| compound | method | remark | 0 K thermochemical limit for the reaction [eV] |
|---|---|---|---|
| WFCl⁺ + F + 2e⁻ channel in electron ionization of gaseous WF2Cl | CCSD(T)//ωB97X-D3(BJ) | not checked against measurements | 13.73 |